orthorhombic RhYC$_2$ (space group Amm2, No. 38), ε = +2% along [010], all other strain components zero | DFT-LDA | calculated band gap: 0.00 eV
tetragonal NiO (space group P4$_2$/mmc, No. 131) | HSE06 hybrid DFT | lowest optical phonon at the zone centre (negative if imaginary): 236.9 cm⁻¹
tetragonal HfCaP (space group P4/nmm, No. 129) | HSE06 hybrid DFT (remark: doubtful: it includes the strain energy of another functional's geometry) | formation energy: -0.91 eV/atom
tetragonal Zr$_2$YN$_3$ (space group I4/mmm, No. 139), -1% (001) biaxial strain | SevenNet-0 (machine-learned potential) | lowest optical phonon at the zone centre (negative if imaginary): 126.2 cm⁻¹